With r2SCAN, we obtain for aluminum-doped 4H-SiC with a doping concentration of 10^19.58 cm⁻³, grown at 1950 °C, an anion share of 0.5 and a hydrogen pressure of 10^−1 bar (remark: hydrogen from H2 or its compound with the anion, whichever gives it the lower chemical potential) a log10 of the free hole concentration p in cm⁻³ of 18.84, a log₁₀ of the concentration of compensating charges in cm⁻³ of 14.64 and a supersaturation in energy terms of -0.703 eV.